First-principles data

HSE06 gives interstitial H in zinc-blende GeSi (space group F-43m) a nearest-neighbour H–Si distance, charge state +1 of 1.56 Å and a nearest-neighbour H–Si distance, charge state -1 of 1.62 Å.
ωB97X-D3(BJ) predicts that gaseous Si(OMe)3(OAc)⁻ (doublet, anion of: (acetato)trimethoxysilane) (remark: the ion is at best metastable) has a shortest center-to-ligand Si-O distance of 1.682 Å, a max. central atom-ligand distance d(Si-O) of 1.831 Å, a min ∠O-Si-O of 74 ° and a widest O–Si–O angle of 166 °.
r2SCAN gives an In atom (bonded to 6 O; 2.58 Å from the defect) at an O vacancy holding two H (charge +2; as one H on metal and a hydroxyl; the missing O was bonded to 2 In and 1 Zn; nearest metals Zn at 1.9 Å, In at 2.0 Å, In at 2.3 Å, In at 3.2 Å and In at 3.4 Å) in amorphous In-Zn-O with In:Zn = 1:1 (remark: such values missed their lab check, which had only other elements; a learned potential made the glass) an indium-115 quadrupolar coupling C_Q of -129 MHz and a η (EFG) of 0.38.
PBEsol ΔSCF on r2SCAN+rVV10 geometries gives a C atom (in C4H10AlO; bonded to 3 H and Al) of the adsorbed product of the step O-H* + AlMe2(OiPr) → O-AlMe(OiPr)* + CH4 on hydroxyl-terminated α-Al₂O₃(0001) at a bridging OH coverage of 15.3 nm⁻² (adsorption density 0.73 nm⁻²) (remark: its lab check passed, but had no case like this; the product may have lower forms) a binding energy Eb of the carbon 1s level with respect to the vacuum level of the surface without adsorbates (calibrated to one measured line) of 287.53 eV.
ωB97M-V/SMD//B3LYP-D4 predicts that the intermediate in the aqueous cleavage of the Si-Cl bond of SiH3-Cl by water (3 further explicit waters, in pure water, associative path; at this point: adduct) has a Wiberg bond index of the Si–Cl bond to the leaving group of 0.53, an IAO net charge q(Si) of the central atom of 0.87 e, a charge of the departing Cl atom in the intrinsic atomic orbital basis of -0.61 e and a Si–O Wiberg index for the newly created bond of 0.38.
r2SCAN+rVV10//rev-vdW-DF2 gives the decomposition of the HCl adsorbate to Cl and H adatoms on ruthenium (0001) (remark: not checked against measurements) a reaction energy relative to isolated adsorbed species, without coadsorbate interactions of -2.18 eV.
r2SCAN predicts that an O atom (bonded to 2 Ga and 2 Zn; 2.83 Å from the defect) at an O vacancy (charge 0; the missing O was bonded to 1 In and 2 Ga; nearest metals Ga at 1.6 Å, Ga at 1.8 Å, In at 2.3 Å, Zn at 2.9 Å and Zn at 3.0 Å) in amorphous InGaZnO₄ (remark: not checked against measurements; a learned potential made the glass; with the core hole its sign may differ) has an initial-state O 1s core-level shift (CLS) from the mean O binding energy in the defect-free film of 0.09 eV and an O 1s BE shift (initial state only, same atom, defective minus pristine) of 0.19 eV.
rev-vdW-DF2//r2SCAN+rVV10 predicts that the reaction Zn* + 2 F* + SiH4(g) → Zn vacancy + ZnHF(g) + SiH3F(g) at a top Zn atom (originally bonded to 4 F and 1 O) on fluorinated hexagonal wurtzite (P6_3mc) ZnO(10-10) with 11.9 F/nm² (1.34 nm² surface cell) (remark: r2SCAN+rVV10 missed its lab check on which materials etch; the surface is metastable, as it has a lower form) has an overall reaction energy per atom removed of 1.33 eV.
HSE06 ΔSCF on r2SCAN+rVV10 geometries predicts that a surface O atom (bonded to Si, and to Hf of the adsorbate; 0.3 Å below the adsorbate-free surface's top heavy atom) beside the adsorbed product of the step O-Hf(NEtMe)3* + Me2NNH2 → O-Hf(NEtMe)2(NHNMe2)* + HNEtMe (earlier: Hf(NEtMe)4 binds at O-H and loses NEtMe as HNEtMe) on α-cristobalite SiO₂(101) with 4.9 Q³ silanols/nm² (adsorption density 0.61 nm⁻²) (remark: its lab check passed, but had no case like this; the product may have lower forms) has a binding energy Eb of the oxygen 1s level with respect to the vacuum level of the surface without adsorbates (calibrated to one measured line) of 536.14 eV and an O 1s chemical shift referenced to the substrate's own O 1s line of -1.81 eV.
r2SCAN gives an O atom (neighbours Ga at 1.89 Å (which has 4 O), Ga at 1.90 Å (5 O), In at 2.11 Å (5 O); 2.44 Å from the defect) at interstitial H (charge 0; as H on metal; nearest metals Ga at 2.1 Å, Ga at 2.5 Å, In at 2.5 Å, Ga at 2.6 Å and Ga at 3.1 Å) in amorphous In-Ga-O with In:Ga = 1:2 (remark: a learned potential made the glass; this form is never the stable one in HSE06) a Ns↑ − Ns↓ in the atom's PAW sphere of 0.003 electrons and a p-orbital spin population in the atom's PAW sphere of 0.060 electrons.
r2SCAN+rVV10 predicts that Mo(CO)6 adsorbed on amorphous Si₂N₂O surface model with NH₂, OH and NH groups at respective areal densities of 1.7, 3.4 and 3.4 nm⁻² (1.18 nm² supercell) (remark: not checked against measurements; one patch of a glass that a learned potential made; the slab has a lower form) has a non-dissociative adsorption energy (negative if bound) of -0.63 eV.
scalar-relativistic MP2 gives a single gas-phase pair of neutral Li and Ta atoms (lowest electronic state found, unrestricted calculation) (remark: unlike r2SCAN's) a net number of unpaired electrons at 0.4 Å of 0.00 and a net number of unpaired electrons at 1.6 Å of 0.00.
B2GP-PLYP-D3(BJ)//ωB97X-D3(BJ) gives the gas-phase ion-pair formation e⁻ + CoCl2(tmeda) → CoCl(tmeda)⁺ + Cl⁻ + e⁻ (tmeda: tetramethylethylenediamine) (remark: not checked against measurements) an Eth (thermochemical, 0 K) of 6.18 eV.
rev-vdW-DF2 predicts that HMe-amd adsorbed on Al/Ni-terminated NiAl(110) (HMe-amd: N,N'-dimethylacetamidine) has a d(N_ads–Al_surf), shortest of 1.93 Å, a d(N_ads–Ni_surf), shortest of 2.09 Å, a d(C_ads–Ni_surf), shortest of 2.02 Å, a r_max(C–N), adsorbate-internal bonds of 1.54 Å and a d(C–C) in the adsorbate of 1.53 Å.
HSE06 (relaxed in HSE06) + transition-state theory with r2SCAN prefactors gives H interstitial in amorphous In-Zn-O (In:Zn = 2:1) (mean of the values at the individual sites) (remark: a learned potential made the glass; not checked against measurements; only 9 of 32 sites gave a value; in r2SCAN it would probably ionise first at most sites; a larger cell would probably lower r2SCAN's barrier at most sites) a common logarithm of the jump frequency in s⁻¹, lowest-barrier step from H on a metal to a hydroxyl group, charge -1, 100 °C of -1.9, a common logarithm of the jump frequency in s⁻¹, lowest-barrier step from H on a metal to a hydroxyl group, charge -1, 250 °C of 2.5 and a common logarithm of the jump frequency in s⁻¹, lowest-barrier step from H on a metal to a hydroxyl group, charge -1, 400 °C of 5.1.
scalar-relativistic CCSD(T) predicts that a single gas-phase pair of neutral K and Ag atoms (lowest potential curve found, separated-atom asymptote set to zero) (remark: not checked against measurements) has an interaction energy ΔE_int at 0.3 Å of 6245.5 eV, an interaction energy ΔE_int at 0.35 Å of 4239.7 eV, an interaction energy ΔE_int at 0.4 Å of 2962.5 eV, an interaction energy ΔE_int at 0.45 Å of 2141.8 eV, an interaction energy ΔE_int at 0.5 Å of 1589.2 eV and an interaction energy ΔE_int at 0.6 Å of 928.8 eV.
r2SCAN gives interstitial H in amorphous In-Ga-Zn-O with an In:Ga:Zn atomic ratio of 1:2:1 (remark: a learned potential made the glass; not checked against measurements; some of its traps are shallow in r2SCAN, and may ionise in a larger cell) a s.d. over sites of ΔE(hydride → OH next to two trapped electrons) for q = -1 of 0.31 eV.
optB86b-vdW predicts that an antiparallel bilayer of PtSe2 on ZrS2 midway between AbC AcB and AbC BaC stacking (stacking sequence read from the bottom up, capital letters denote anions, lattice-matched by strain) (remark: not checked against measurements) has a ΔV (top vacuum − bottom vacuum) of 36.7 mV.
rev-vdW-DF2 gives the band of the Si-Si stretch of SiH bonded to two Cl and Si (mixed with the motion of the slab's own bonds; symmetric Si-Cl stretch of Cl bonded to Si; one mode per cell) at the reacting site after the step SiH2Cl2(g) → SiHCl2* + H* (at the two atoms of one dimer (bare Si and bare Si)) on clean Si0.25Ge0.75(001)-2×1 (cell area 2.5 nm²) (remark: not checked against measurements; the product may have lower forms) an IR band intensity per simulation cell (electric field along the surface normal) of 6.5 km/mol.
r2SCAN + Boltzmann transport with a constant relaxation time predicts that NiSi2 (space group Fm-3m) (r2SCAN structure) (remark: this method missed its lab check on Hall coefficients for a constant mean free path; the mean Hall coefficient's sign depends on the scattering that is assumed) has an ordinary low-field Hall coefficient RH at 295 K (negative for electrons) of 3.51 ×10⁻¹⁰ m³/C.
r2SCAN on HSE06 geometries predicts that the N vacancy adjacent to a Mg-on-Si substitution (VN–MgSi) in beta-silicon nitride (charge -2, spin 1/2, on the N site with 3 Si at a mean 1.73 Å, about Cs symmetry, nucleus: N with 3 Si at 1.72 to 1.77 Å, 3.59 Å from the atom with the most spin, mean of 2 alike) has a ¹⁴N nuclear quadrupole coupling constant of -2.23 MHz and a spin density integrated over the atom's Voronoi cell of 0.016 electrons.
transition-state theory on PBEsol with r2SCAN+rVV10's prefactor gives a single Rh adatom at an A step (with a square microfacet) of Cu(111) (remark: the same calculation in r2SCAN+rVV10 missed its lab check on barriers; the adatom is metastable, as it's lower once it enters or rearranges the surface; the prefactor is assumed, and may be tenfold off) an exchange rate per path for step descent at 25 °C of 4.7e+10 s⁻¹ and an exchange rate per path for step descent at 100 °C of 1e+11 s⁻¹.
rev-vdW-DF2 gives atomic F adsorbed on Si-terminated IrSi(011) (axes b < a < c) (remark: this method missed its lab check) an adsorption energy E_ads (negative = bound) of -5.52 eV and a formation energy referenced to gas-phase HF and H₂ of -1.63 eV.
PBEsol gives perovskite CaTiO3 with 1 Zr for Ti in 8 formula units (stress-free, space group P1, pseudocubic axes a ≤ b ≤ c) (remark: not checked against measurements; includes local shifts around the defects) a mean Ti polar displacement along the a axis of 0.001 Å, a site-averaged Ti polar displacement δb of 0.048 Å and an average Ti polar off-centering along c of 0.052 Å.
r2SCAN predicts that Hf₀.₅Zr₀.₅O₂, tetragonal, S.G. P42/nmc, 6.25% of cation sites occupied by Ge (epitaxial constraint: polar phase (001), biaxial strain -1%, orientation of lowest energy for this phase, 1 SQS, Hf₁₅Zr₁₅Ge₂O₆₄) (remark: not checked against measurements; the tetragonal cell has distorted in this method) has a shortest pseudocubic lattice parameter of 4.978 Å, an intermediate pseudocubic lattice parameter of 5.101 Å and a longest pseudocubic lattice parameter of 5.249 Å.
r2SCAN+rVV10 gives the reaction CH3* + H* → CH4(g) (recombinative desorption) at an atom of a step's edge and a top atom bonded to it (Si-CH3 and C-H) on H-covered 4H-SiC(000-1) with bilayer steps, apart from the reacting sites (2.62 nm² surface cell) (remark: not checked against measurements) an E_rxn to fully separated products of 2.57 eV, an energy of reaction to the adsorbed products (desorption not included) of 2.39 eV and a desorption energy E_des (gaseous product) of 0.18 eV.
LC-ωPBE + transition-state theory with a kT/h prefactor predicts that a Ge DB (Si3≡Ge•) near the relaxed-Si₀.₇₅Ge₀.₂₅(001)/SiO₂ interface (0.5 Å into the Si0.75Ge0.25 from interface 2, total charge 0, reaction: Ge• + H2 → Ge-H + H) (remark: one path at one site in one model; the same calculation in HSE06 missed its lab check) has an order of magnitude, log10(k/s⁻¹), of the forward rate with zero-point vibrational energy correction at 125 °C of -2.1 and an order of magnitude, log10(k/s⁻¹), of the forward rate with zero-point vibrational energy correction at 400 °C of 4.2.
ωB97M-V//ωB97X-D3(BJ) predicts that the reactant complex of the gas-phase oxidative addition Ru(acac)2(CO) + HCl → RuH(acac)2Cl(CO) (singlet; acac: acetylacetonate) (remark: not checked against measurements) has a ΔH(298 K) relative to separated reactants of -46.0 kJ mol⁻¹.
HSE06-D3(BJ)//r2SCAN+rVV10 predicts that the reaction Mg* + F* + Hhfac(g) → Mg(hfac)* + HF(g) at a top Mg atom (originally bonded to 5 F) on (110) MgF₂ (1.58 nm² surface cell) (remark: not checked against measurements) has a reaction energy ΔE for taking up the ligand of -0.56 eV.
ωB97M-V/SMD//B3LYP-D4 with no outer waters gives the [VF₃(H₂O)₃]⁺ cation in water (doublet state, octahedral geometry) an IAO partial charge of V of 1.71 e, a mean IAO charge of the coordinated fluorine atoms of -0.47 e, a mean q_IAO per H₂O ligand of 0.23 e, a max q_IAO(H) of 0.459 e and a Nα − Nβ on V of 0.99.
PBE0-D3(BJ)/SMD//B3LYP-D4 predicts that the hydrolytic cleavage of Si(OSiH₃)₂(CH₃)-OSiH₃ (model cluster for low-k SiOCH) at its Si–O bond with the aid of NH₃ in aqueous medium (associative pathway, 3 additional explicit waters, etchant concentration 1 mol/L) (remark: this method missed its lab check; the change with temperature is unreliable) has a log10 of the pseudo-first-order Eyring rate constant per bond in s⁻¹ at 80 °C and 1 mol/L etchant of -0.1.
ωB97M-V//ωB97X-D3(BJ) gives the gas-phase dissociation CH2FBr⁺ → CH2F + Br⁺ (remark: not checked against measurements) a dissociation energy (T = 0 K) of 3.90 eV.